Formula; Symmetry; Theory; Magnetic moment [μB per atom]
cubic CrAlF6 (chromium aluminum fluoride); Fm-3m, no. 225; LDA+U; 0.38